Computed values

GaAl3Sb4 [P-4m2] by PBEsol (remark: doubtful) -> m_e* 0.14 m_e
LuScS2BrCl [Pmm2, orthorhombic] by LDA -> m_e* 1.45 m_e
Sr2TlInBr2Cl4 [P1, triclinic] by r2SCAN (remark: doubtful) -> m_e* 0.86 m_e
In2Al3As4P [R3m, rhombohedral] by PBEsol -> m_e* 0.07 m_e